SevenNet-0+D3(BJ) (machine-learned potential) gives a neutral vacant O site (VO) in zinc-blende cadmium(II) oxide (32-atom cell, O-rich) a formation enthalpy of 2.68 eV.
RPBE predicts that B2 CoAl (Pm-3m) (remark: doubtful: it includes the strain energy of another functional's geometry) has a formation energy from the elements of -0.55 eV atom⁻¹. Measurements on it find a formation enthalpy of -26.4 kcal/mol, or -0.572 eV/atom (298 K).
SevenNet-l3i5 (machine-learned potential) predicts that PtZnGa2Al2 (R3m) has a formation energy from the elements of -0.43 eV atom⁻¹.
HSEsol predicts that arsenopyrite-type FeSbS has a theoretical direct gap Eg,dir of 1.712 eV.
rev-vdW-DF2 gives SnSi2 (Imma) a theoretical band gap of 0.00 eV.
DFT (PBE) predicts that ordered HgS0.5Te0.5(11-20) surface (R3m) (6.6 Å film) has a theoretical direct gap Eg,dir of 0.791 eV.
SCAN predicts that substitutional Cu on the Ga site (Cu(Ga)) in V6GaSi (Pm-3) (1 in 4) has an electronic density of states near the Fermi level (within about 0.4 eV) of 1.232 states/eV per atom.
WC predicts that Cd2Zn2SeTe3 (Pmm2) has a hole effective mass mh* harmonically averaged over directions of 0.158 m₀.